Computed values

compound; space group; theory; volume [Å³/atom]
Ir2HfSi; Cmcm; r2SCAN meta-GGA; 15